Formula  System  Method  Aluminum–carbon bond length in the adsorbate [Å]
Al(CH<sub>3</sub>)<sub>3</sub> adsorbed on Mo(110) with an Cl precoverage of 8.0 nm⁻²  surface cell area 1.12 nm²  rev-vdW-DF2  1.97